Computed values

compound; space group; case; theory; remark; result
amorphous 3:1:1 indium-gallium-zinc oxide; -; O atom (bonded to 1 In and 2 Zn at 1.91 to 2.09 Å), quenched structure 8, no defects; r2SCAN with semicore states; "such values missed their lab check; a learned potential made the glass"; quadrupole coupling C_Q of ¹⁷O 4.86 MHz
the reaction Ni(Cp)* → Ni(cyclo[CCHCHCHCH])* + H* on Si-terminated NiSi2(111) precovered with 15.6 Ni per nm²; -; 1.15 nm² cell; rev-vdW-DF2; "this method missed its lab check on clean surfaces' barriers; it binds differently on the clean surface"; energy of the transition state less that on the clean surface, both relative to the gas -0.86 eV
InGaZnO4 (R3m) with V on 11.1% of the In sites (1.4×10²¹ cm⁻³); -; crystal with Ga and Zn in separate layers, periodic array of neutral dopants, at the undoped r2SCAN lattice, site symmetry m, no spin-orbit coupling; r2SCAN; "not checked against measurements; another form is close in energy, and other methods may prefer it; the relaxation didn't fully converge"; "theoretical mean energy of the majority-spin impurity band in the gap (above the valence band edge) 1.54 eV; theoretical bottom of the majority-spin impurity band in the gap (above the valence band edge) 1.47 eV; theoretical top of the majority-spin impurity band in the gap (above the valence band edge) 1.61 eV; filling of the majority-spin impurity band in the gap 100 %; share on V of the majority-spin impurity band in the gap 86 %; share on V's neighbors of the majority-spin impurity band in the gap 7 %"
TiTaN2; I41/amd; Nb on Ti's site, an ordered alloy; r2SCAN; not checked against measurements; solution energy (against bulk Nb and bulk Ti) 1.61 eV
wurtzite gallium mononitride; P6₃mc, #186; O_{N}-V_{Ga} associate, μ_tot(q = +1) = 1 μB, μ_tot(q = 0) = 2 μB; HSE06; "the spin is unsure; may be a broken-symmetry spin state"; "mass-weighted displacement ΔQ between the charge states (+1/0) 1.87 amu^½ Å; largest displacement of an atom between the charge states (+1/0) 0.19 Å"
bare Ni(111) substrate; -; ordered monolayer of the carboxylic acid C13H23F3O2 (R-COOH → RCOO* + ½ H2, R = 12,12,12-trifluorododecyl), 1-molecule cell, 3.85 molecules/nm²; optB88-vdW on rev-vdW-DF2 geometries; "this kind of calculation missed its lab check; such changes were mostly too negative; noisy by about 0.05 eV"; change in work function on coating -0.51 eV
non-crystalline Ga-Zn oxide of metal composition Ga:Zn = 2:1; -; "O atom (neighbours Ga at 1.87 Å (which has 4 O), Ga at 1.90 Å (4 O), Ga at 1.91 Å (4 O); 2.51 Å from the defect) at an O vacancy (charge 0; the missing O was bonded to 2 Ga and 1 Zn; nearest metals Ga at 1.6 Å, Zn at 1.8 Å, Ga at 2.3 Å, Ga at 2.5 Å and Zn at 3.4 Å), 1 eV line broadening, absolute energy scale set by the measured peak of ZnO"; LAK with a full core hole on r2SCAN geometries; "not checked against measurements; a learned potential made the glass"; "peak cross-section of the O K-edge absorption (1st of 2 peaks) 1.45 Mb; peak cross-section of the O K-edge absorption (2nd of 2 peaks) 0.98 Mb"
amorphous 1:2:1 indium-gallium-zinc oxide; -; "O atom (bonded to 1 In and 3 Zn; 3.61 Å from the defect) at an O vacancy holding two H (charge 0; as two H on metals; the missing O was bonded to 2 Ga and 1 Zn; nearest metals Ga at 1.7 Å, Zn at 2.6 Å, Ga at 2.6 Å, Ga at 3.1 Å and Ga at 3.1 Å)"; HSE06 on r2SCAN geometries; "such values missed their lab check; a learned potential made the glass; includes a lasting rearrangement of the glass"; quadrupole coupling C_Q of ¹⁷O -2.26 MHz
α-cristobalite SiO2(101) with 4.9 single silanols per nm²; -; "C atom (in C8H19HfN2O2; bonded to 3 H and N; one of 2 alike) of the adsorbed product of the step O-Hf(NEtMe)3* + AcOH → O-Hf(NEtMe)2(OAc)* + HNEtMe (earlier: Hf(NEtMe)4 binds at O-H and loses NEtMe as HNEtMe), coverage 0.61 per nm²"; r2SCAN+rVV10; the product may have lower forms; "shortest bond length C-H 1.09 Å; longest bond length C-H 1.10 Å; bond length C-N 1.45 Å; height above the adsorbate-free surface's top heavy atom 2.8 Å"
SiHCl₃ adsorbed on the clean AlN(10-10) surface; -; molecular adsorption, coverage 1.08 nm⁻²; RPBE-D3//r2SCAN+rVV10; "not checked against measurements; partly dissociated, with a bond stretched by over 18%; at best metastable, as a reacted form is lower in r2SCAN+rVV10"; adsorption energy (negative if bound) -2.76 eV
intermediate complex in the gas-phase addition reaction of VOCl₃ with BCl₃ giving V(BCl₂O)Cl₄; -; S = 0, new bonds formed and old bonds not yet broken; ωB97M-V//ωB97X-D3(BJ); not checked against measurements; enthalpy at 298 K relative to the separated reactants 69.5 kJ/mol
Re2 adsorbed on single-layer 1T-PtSe₂; -; most favorable adsorption geometry found, cluster unreacted with the surface; PBEsol; "the same calculation in r2SCAN+rVV10 missed its lab check; rests on an intact structure that is metastable against reacting with the surface"; "binding energy per atom against isolated adatoms (positive if bound) 0.98 eV; energy to detach one atom as an isolated adatom 1.96 eV; energy per atom relative to the bulk metal 4.79 eV; binding energy per atom against free atoms (positive if bound) 4.00 eV"
gas-phase formation of SiHCl(CH₃)₂ and GeH₃CH₃ from SiCl(CH₃)₃ and GeH₄ via ligand exchange; -; -; r2SCAN-D4//ωB97X-D3(BJ); not checked against measurements; activation enthalpy at 298 K (from separated reactants, singlet path) 305.6 kJ/mol
Pd2Si; P-62m; interstitial B, most stable site, B taken from B2H6 with release of H2; PBEsol on rescaled r2SCAN geometries; not checked against measurements; "solution energy (without zero-point energy) 1.05 eV; solution energy (with zero-point energy from r2SCAN) 0.70 eV"
amorphous 3:2:1 indium-gallium-zinc oxide; -; "In atom (bonded to 5 O; 3.88 Å from the defect) at an O vacancy (charge 0; the missing O was bonded to 4 In; nearest metals In at 1.7 Å, In at 2.1 Å, In at 2.1 Å, In at 2.3 Å and Ga at 3.3 Å)"; HSE06 on r2SCAN geometries; "such values missed their lab check, which had only other elements; a learned potential made the glass"; quadrupole coupling C_Q of ¹¹⁵In 280 MHz
alpha-diarsenic triselenide; -; Ge_{Se} center, 4e position, CN = 2 (As), average neighbour distance 2.43 Å; DD-RSH-CAM; "a charge may not be stable; a further charge may be stable"; highest stable charge 4 e
substitutional Ti on the Ru site of the Σ9(221)[1-10] symmetric tilt grain boundary in CsCl-type RuAl; -; segregant areal density 3.75 nm^-2; r2SCAN + Landauer transport; "this method missed its lab check on pure metals' clean boundaries; may not be converged"; "specific resistance added to the clean boundary's 0.526 fΩ m²; specific resistance 1.38 fΩ m²; mean electron reflection probability 65.5 %; Landauer conductance per area 0.4757 ×10¹⁵ S/m²"
Ga on As's site near the interface of Al2O3 on As-terminated GaAs(001); -; 1.5 Å into the GaAs from interface 2, the lower As-terminated (001) face of GaAs against Al2O3, at a site bonded to 1 Al + 1 As + 2 Ga; r2SCAN; "one site in one model; includes a wider rearrangement of the stack; not converged with the cell's size; the same calculation in HSE06 missed its lab check"; transition level above valence band of GaAs (+2/0) 0.08 eV
amorphous InGaZnO₄ with one added Mn atom; -; defect charge +4, EF at mid-gap, mean over cells (lowest-energy site in each); HSE06 on r2SCAN geometries; "not checked against measurements; a learned potential made the glass"; solution energy (against a free Mn atom) -6.39 eV
non-crystalline In-Zn oxide of metal composition In:Zn = 1:5; -; O atom (bonded to 2 In and 1 Zn at 1.94 to 2.17 Å), quenched structure 5, no defects; r2SCAN with semicore states; "such values missed their lab check; a learned potential made the glass"; quadrupole coupling C_Q of ¹⁷O 3.79 MHz
amorphous TiO₂ with one added W atom; -; charge state q = +6, arithmetic mean over cells; HSE06 on r2SCAN geometries; "not checked against measurements; a learned potential made the glass; a saddle is unconfirmed; a lower path may be missing"; barrier to migrate 10 Å from its lowest site 5.06 eV
gaseous Ca(C5Me5)2(C4H10O) (C4H10O has SMILES CCOCC); -; from the crystal with space group P212121, 4 formula units per primitive cell, hypothetical packing copied from the Sr analogue, an ordered model of a disordered crystal; rev-vdW-DF2; -; "dipole moment 4.92 D; mean Ca-O bond length 2.470 Å; mean Ca-C bond length 2.671 Å"
bare monoclinic ZrO2(-111); -; reaction AlMe2(OiPr) → AlMe(OiPr)* + Me* (dissociative adsorption), 1.33 nm² cell; HSE06-D3(BJ)//r2SCAN+rVV10; -; "theoretical gap of the thin slab with its surface states (before the step) 5.25 eV; highest occupied level of the slab (before the step, relative to vacuum) -7.57 eV; lowest unoccupied level of the slab (before the step, relative to vacuum) -2.32 eV; theoretical gap of the thin slab with its surface states (at the transition state) 4.48 eV; theoretical gap of the thin slab with its surface states (with the products adsorbed) 3.86 eV"
bare Si(100) p(2x2) slab with tilted dimers; -; one impact of a neutral 25 eV Ar atom, incident at 30° from the normal, on a line that passes 0.69 Å from Si at the top and 1.27 Å from Si 1.4 Å below the top, slab at 0 K, at the moment of the greatest force on the projectile; r2SCAN molecular dynamics; one trajectory, not a mean; "force on the projectile 28.2 eV/Å; distance from the projectile to the nearest Si atom 1.59 Å; depth of the projectile (below the host's highest atom, negative above it) -0.70 Å; kinetic energy of the projectile 11.09 eV"